First-principles data

crystal  space group  system  experiment  method  theoretical band gap [eV]
α-NaAlO₂  R3̄m  -  -  GW (G0W0@PBEsol)  7.4
Fe1 Ni1 Si2  P2₁  [100] axis strained uniaxially by +3%  -  PBE  0.0
triclinic Mg₂B₂O₅  -  -  -  r2SCAN  5.8
Al1 Ga5 N6  R3  -2.4% (0001) biaxial strain  -  HSE06@PBE  3.7
anatase TiO₂  -  -  band gap = 3.2 eV (anatase)  PBEsol  2.1
Br1 I1 Tl2  P4/mmm  -  -  BLYP  2.3
O4 Ta1 Y1  P4̄m2  -  O4 Ta1 Y1 (phase not stated): optical gap = 5.0 eV (luminescence excitation spectrum)  MS2  2.5
Cu1 In1 Se2  P4̄m2  under 2 GPa  Cu1 In1 Se2 (chalcopyrite, I-42d) at ambient pressure: band gap = 1.02 eV (approximate)  PBE  0.0
O5 Ti1 W1  Pc  fixed HfWO₅ cell  -  PBE  1.2
Al1 In1 N2  P3m1  uniaxially strained by -4.5% along [0001], zero transverse strain  Al0.5In0.5N (alloy, wurtzite, P63mc): optical gap = 2.56 eV (film, sputtered on sapphire, degenerate n-type 10^20-10^21 cm-3, Burstein-Moss shifted)  PBE0@PBE  3.1
Hg5 Se4 Te1  I4̄m2  -  -  HSEsol  0.0
ZrSnS2Se2  -  sheet, -1.2% biaxial strain in its plane  -  PBE  0.0